Calculated properties

We ran r2SCAN with HSE06 band edges on a vacancy on the Ta sublattice (VTa) in AgTaS3 in #63 (in the growth that favours it most) (remark: further charges may be stable) and found that its formation energy (EF = Eg/2) is 2.65 eV.